[HSE06 hybrid DFT] TcTlNaF6 (P-31c): calculated energy gap = 4.30 eV